Simulation summary

Crystal & Space group & System & Theory & Remark & Result & experimental value \\
\hline
GaHO$_2$ & - & nanosheet, in the AuHO$_2$ lattice & PW91 & without LO-TO splitting & top optical phonon 1361 cm-1 & - \\
cubic TiBaO$_3$ & - & +1.5% [110] uniaxial strain & DFT-PBEsol & - & mean electron mass 0.57 m_e & unstrained TiBaO3 (P4mm): electron mass = 6.5 m_e \\
intermetallic La$_2$Pt$_3$Pd$_3$ & P$\bar{4}$m2 & under biaxial strain of +2% in the (100) plane, other dimensions fixed & DFT (LDA) & - & mean distance to the nearest neighbour 2.947 Å; shortest distance from Pt to its first shell of neighbours 2.945 Å; longest distance from Pt to its first shell of neighbours 2.983 Å & - \\
intermetallic PtHgIn & R3m & - & DFT-r2SCAN & - & computed band gap 0.00 eV & - \\
stannite CdCu$_2$GeSe$_4$ & - & under biaxial strain of -3.6% in the (001) plane, other dimensions fixed & r2SCAN+D3(BJ) & - & computed band gap 0.41 eV & unstrained CdCu2GeSe4 (α, stannite type, I-42m): band gap = 1.29 eV \\
WNbCN & P3m1 & - & DFT-PBEsol & - & density of states within about 0.2 eV of the Fermi level 0.141 states/eV per atom; Drude plasma energy (mean over directions) 2.090 eV; Drude plasma energy (in the basal plane) 2.256 eV; Drude plasma energy (along c) 1.711 eV; resistivity times mean free path, ρλ (mean over directions) 41.52 10⁻¹⁶ Ω m²; resistivity times mean free path, ρλ (in the basal plane) 36.96 10⁻¹⁶ Ω m² & - \\
bismuth tantalum telluride (BiTaTe$_4$) & Pmn2$_1$ & (001) plane strained biaxially by +0.8% & PBE+D3(BJ) & - & volume 30.7 Å³/atom & - \\
TaNb3P4 & C2 & - & MACE-MPA-0 (machine-learned potential) & - & energy of formation -0.95 eV/atom & - \\
strontium titanium tin oxide (Sr$_2$TiSnO$_6$) & P4/mmm & external pressure of 8 GPa & PBE+U & doubtful & mean electron mass 0.82 m_e & - \\
titanium selenide (TiSe$_2$) & - & nanosheet & r2SCAN+rVV10 & - & density of states within about 0.2 eV of the Fermi level 0.254 states/eV per atom & - \\
Sc$_4$GeAlC$_2$ & P$\bar{6}$m2 & +1.5% [0001] uniaxial strain & DFT-PBE & - & density of states within about 0.2 eV of the Fermi level 0.433 states/eV per atom; energy relative to the unstrained cell 2.122 meV/atom; uniaxial stress, positive in tension 2.730 GPa & - \\
intermetallic SrAlSn & P$\bar{6}$m2 & in the SrAlGe lattice & BLYP & - & density of states within about 0.2 eV of the Fermi level 0.379 states/eV per atom; mean Fermi velocity 6.056 10⁵ m/s & - \\
manganese mercury sulfide (MnHgS$_2$) & P3m1 & - & DFT-PBEsol & not the ground state & net moment 1.25 μB/atom & - \\
TiSiO$_4$ & F$\bar{4}$3m & - & rigid-ion Morse (force field) & - & bulk modulus 109 GPa & - \\
molybdenum rhenium selenide (MoReSe$_4$) & Cm & in the MoReTe$_4$ lattice & PBE+D3(BJ) & - & mean distance to the nearest neighbour 2.541 Å; mean distance from the Se site to its 3 nearest neighbours 2.560 Å & - \\
barium titanium tin oxide (Ba$_2$TiSnO$_6$) & Pmm2 & -1.6% [001] uniaxial strain & PET-OMAD-S (machine-learned potential) & - & volume 13.3 Å³/atom & - \\